With r2SCAN meta-GGA, we obtain for the (001) face of Pd2AuAl (space group #123) a r2SCAN-calculated fluorine adsorption energy ΔE_F of 0.22 eV.
Calculations on the (010) surface of Ba2Ni2CuN2 (space group Cmce) with r2SCAN meta-GGA yield a r2SCAN-calculated fluorine adsorption energy ΔE_F of -2.90 eV.
With r2SCAN meta-GGA, we obtain for the (001) face of Mo4NiPt3 (space group #59) (slab: large) a r2SCAN-calculated fluorine adsorption energy ΔE_F of -0.62 eV.
Calculations on the (201) face of Zr4ON3 (space group #65) with r2SCAN meta-GGA yield a r2SCAN-calculated fluorine adsorption energy ΔE_F of -2.66 eV.
Calculations on the (001) face of Mo2N (dimolybdenum nitride) (space group #141) with r2SCAN meta-GGA yield a r2SCAN-calculated fluorine adsorption energy ΔE_F of -1.49 eV.
Calculations on the (101) face of CuAu-type NiPt (slab: large) with r2SCAN meta-GGA yield a r2SCAN-calculated fluorine adsorption energy ΔE_F of -0.21 eV.
With r2SCAN meta-GGA, we obtain for the (001) face of Co7Ge2 (space group #12) (slab: large) a r2SCAN-calculated fluorine adsorption energy ΔE_F of -0.01 eV.
Calculations on the (110) face of Ti5Si4 (space group #92) with r2SCAN meta-GGA yield a r2SCAN-calculated fluorine adsorption energy ΔE_F of -2.63 eV.
Calculations on the (0001) face of W4Pt2C3 (space group #194) (slab: large) with r2SCAN meta-GGA yield a r2SCAN-calculated fluorine adsorption energy ΔE_F of -0.18 eV.
Calculations on the (0001) surface of PdCu (space group R-3m) (slab: large) with r2SCAN meta-GGA yield a r2SCAN-calculated fluorine adsorption energy ΔE_F of 0.65 eV.
With r2SCAN meta-GGA, we obtain for the (001) face of Sc15Zr21B4C36 (space group #99) (slab: large) a r2SCAN-calculated fluorine adsorption energy ΔE_F of -0.74 eV.
Calculations on the (110) face of Ti2Ir2Au2Al (space group #139) (slab: large) with r2SCAN meta-GGA yield a r2SCAN-calculated fluorine adsorption energy ΔE_F of -1.82 eV.